Simulation summary

Task: estimate the GGA-PBEsol result for BiAgRbCs (Amm2, orthorhombic).
Answer: effective mass of electrons 0.18 m_e

Task: estimate the rev-vdW-DF2 result for ordered Sc₀.₇₅In₀.₂₅N (C2/c, monoclinic) (+3% biaxial strain parallel to (001)).
Answer: effective mass of electrons 0.43 m_e

Q: What does rev-vdW-DF2 give for CoI₃ (C2/m, monoclinic) (+1.6% strain along the [010] axis, no transverse cell relaxation) (remark: doubtful)?
A: The effective mass of electrons is 1.11 m_e.

Q: What does DFT-LDA give for zirconium trisulfide (ZrS₃) (Cmcm, orthorhombic) (+1.5% strain along the [001] axis, no transverse cell relaxation)?
A: The effective mass of electrons is 0.73 m_e.

Task: estimate the r2SCAN meta-GGA result for scheelite-type YVO4 (I41/a) (remark: doubtful).
Answer: effective mass of electrons 3.17 m_e

Task: estimate the vdW-DF-C09 result for Y₂SeH₄ (R-3m, rhombohedral).
Answer: effective mass of electrons 0.52 m_e

Q: What does HSE06+D3 give for cinnabar (mercuric sulfide) (P3₂21, trigonal) (pressure: 0.5 GPa)?
A: The effective mass of electrons is 0.51 m_e.
In experiments on HgS (sphalerite, F-43m) at ambient pressure, the electron mass is 0.045 m_e.

Q: What does GGA-PBEsol give for HgCd₂Mg₃Se₆ (P3m1, trigonal) (pressure: 8 GPa)?
A: The effective mass of electrons is 0.12 m_e.

Q: What does rev-vdW-DF2 give for SiCl₃ (R-3, rhombohedral) (remark: doubtful: two programs disagree under rev-vdW-DF2)?
A: The effective mass of electrons is 1.48 m_e.

Task: estimate the GGA-PBEsol result for InAl4P4Sb (R3m) (+2% biaxial strain in the (0001) plane).
Answer: effective mass of electrons 0.36 m_e

Task: estimate the DFT-LDA result for C9Fe3O9Te2 (P-1) (at 0.5 GPa).
Answer: effective mass of electrons 4.20 m_e

Task: estimate the HISS result for carbon dioxide (CO₂) (Pbcn, orthorhombic).
Answer: effective mass of electrons 0.72 m_e